compound	symmetry	theory	result
RbAgIBr6	Imm2	r²SCAN+rVV10	mean Rb Bader volume 27.2 Å³; mean Ag Bader volume 24.7 Å³; mean I Bader volume 33.2 Å³; mean Br Bader volume 37.6 Å³
KSnF3	P-1	r²SCAN	mean K Bader volume 19.2 Å³; mean Sn Bader volume 26.3 Å³; mean F Bader volume 15.9 Å³
Y6BTe5	C2/m	r²SCAN+rVV10	mean Y Bader volume 16.9 Å³; mean B Bader volume 27.8 Å³; mean Te Bader volume 40.4 Å³
CsHf2(AsO4)3	R-3c	r²SCAN	mean Cs Bader volume 35.8 Å³; mean Hf Bader volume 10.0 Å³; mean As Bader volume 7.5 Å³; mean O Bader volume 17.1 Å³
ordered CaZr0.5Ti0.5O3	P21/c	r²SCAN	mean Ca Bader volume 11.6 Å³; mean Zr Bader volume 9.8 Å³; mean Ti Bader volume 6.8 Å³; mean O Bader volume 13.4 Å³
AgZr4Se8	R-3m	r²SCAN+rVV10	mean Ag Bader volume 18.8 Å³; mean Zr Bader volume 13.5 Å³; mean Se Bader volume 32.1 Å³
MgAu2Zn	P4/mmm	r²SCAN	mean Mg Bader volume 5.5 Å³; mean Au Bader volume 24.3 Å³; mean Zn Bader volume 11.9 Å³
SrCo4Sb12	Im-3	r²SCAN	mean Sr Bader volume 18.7 Å³; mean Co Bader volume 13.8 Å³; mean Sb Bader volume 26.1 Å³
C38H34Br2P2Pd	P-1	r²SCAN+rVV10	mean Pd Bader volume 22.6 Å³; mean C Bader volume 11.3 Å³; mean P Bader volume 10.4 Å³; mean H Bader volume 6.6 Å³; mean Br Bader volume 37.4 Å³
Rh3IrCu	P-1	r²SCAN	mean Rh Bader volume 13.9 Å³; mean Ir Bader volume 15.3 Å³; mean Cu Bader volume 10.5 Å³
GdY3S6	P21/m	r²SCAN	mean Gd Bader volume 16.9 Å³; mean Y Bader volume 14.4 Å³; mean S Bader volume 29.0 Å³
Rb5AlMo4O16	P1	r²SCAN	mean Rb Bader volume 25.9 Å³; mean Al Bader volume 3.7 Å³; mean Mo Bader volume 11.4 Å³; mean O Bader volume 19.3 Å³
TiFe6Ga6	Immm	r²SCAN	mean Ti Bader volume 11.5 Å³; mean Fe Bader volume 12.3 Å³; mean Ga Bader volume 15.5 Å³
NbFeSn2	I4mm	r²SCAN	mean Nb Bader volume 16.0 Å³; mean Fe Bader volume 14.1 Å³; mean Sn Bader volume 24.4 Å³
PbHg2O2(SO4)	P-1	r²SCAN	mean Pb Bader volume 20.9 Å³; mean Hg Bader volume 22.9 Å³; mean S Bader volume 3.5 Å³; mean O Bader volume 14.7 Å³
Pd4CuAg4	I4/mmm	r²SCAN	mean Pd Bader volume 16.2 Å³; mean Cu Bader volume 12.5 Å³; mean Ag Bader volume 15.6 Å³
GdCoC	P42/mmc	r²SCAN	mean Gd Bader volume 16.6 Å³; mean Co Bader volume 16.9 Å³; mean C Bader volume 13.5 Å³
La2MgBi	P4/mmm	r²SCAN+rVV10	mean La Bader volume 28.3 Å³; mean Mg Bader volume 27.4 Å³; mean Bi Bader volume 41.9 Å³
SrAg5	P6/mmm	r²SCAN	mean Sr Bader volume 20.3 Å³; mean Ag Bader volume 21.9 Å³
CaSn4	Cmcm	r²SCAN	mean Ca Bader volume 15.2 Å³; mean Sn Bader volume 30.6 Å³
BaPt2Ga5	Immm	r²SCAN	mean Ba Bader volume 25.6 Å³; mean Pt Bader volume 24.6 Å³; mean Ga Bader volume 16.9 Å³
FrCaBiCl6	P312	r²SCAN+rVV10	mean Fr Bader volume 44.8 Å³; mean Ca Bader volume 13.1 Å³; mean Bi Bader volume 20.4 Å³; mean Cl Bader volume 36.1 Å³
Rh4SnAs3	Imm2	r²SCAN	mean Rh Bader volume 16.3 Å³; mean Sn Bader volume 19.1 Å³; mean As Bader volume 15.8 Å³
Ta2Mn3Os	R-3m	r²SCAN	mean Ta Bader volume 15.2 Å³; mean Mn Bader volume 11.9 Å³; mean Os Bader volume 20.1 Å³